Calculated properties

## cubic H₆K₂LiY in Fm-3m, No. 225
hybrid DFT (HSE06) results
calculated least direct gap: 4.15 eV
calculated band gap with spin-orbit coupling: 3.51 eV

## tetragonal AlBaOTi₂ in P4/nmm, No. 129
DFT (r2SCAN) results
formation energy: -1.01 eV per atom

## tetragonal As₂₇Ga₁₁Mg₈Sn₈ in I-4, No. 82, substitutional Ge on the Ga site (Ge_Ga)
a hydrogen-like model (on r2SCAN's band mass) results
remark: a hydrogen-like estimate
defect's donor level, below the conduction-band bottom: 0.01 eV
defect's deepest level, from the nearer band edge: 0.01 eV

## monoclinic Al₆AsP₅ in C2, No. 5
r2SCAN+rVV10 results
bulk modulus: 89 GPa

## MnSn in P63/mmc
DFT (r2SCAN) results
density: 6.93 g/cm³
energy above competing phases: 65 meV/atom
cohesive energy: 3.23 eV/atom
states at Fermi level: 0.36 per eV per atom

## hexagonal Bi₄CaO₁₃Si₃ in P6₃, No. 173
hybrid DFT (HSE06) results
calculated least direct gap: 4.88 eV

## orthorhombic FeLaSi₂ in Cmcm, No. 63
DFT (r2SCAN) results
volume: 18.6 Å³ per atom

## monoclinic K₂S₅SbV in P2₁/m, No. 11
r2SCAN+rVV10 results
magnetic moment: 0.00 μB per atom

## orthorhombic LaRu₃Th₂ in Pmmn, No. 59
DFT (r2SCAN) results
volume: 22.5 Å³ per atom

## rhombohedral AgC₂InO₆ in R-3, No. 148, (10-17)-oriented surface
r2SCAN+rVV10 results
surface energy: 0.65 J/m²

## MgHgSi2N4 in I-4
DFT (r2SCAN) results
shear modulus: 102 GPa
Young's modulus: 259 GPa

## CuSi in Cmcm
DFT (r2SCAN) results
formation energy: 0.17 eV per atom

## tetragonal AlOs₂Re₂V₃ in I4/mmm, No. 139, (118)-oriented surface
DFT (r2SCAN) results
work function: 4.97 eV

## LiBS2 in Pna21
DFT (r2SCAN) results
formation energy: -0.90 eV per atom

## orthorhombic AlAsCdS in Pca2₁, No. 29
DFT (r2SCAN) results
formation energy: -0.75 eV per atom

## cristobalite-type boron orthophosphate in I-4, No. 82
hybrid DFT (HSE06) results
calculated band gap: 9.52 eV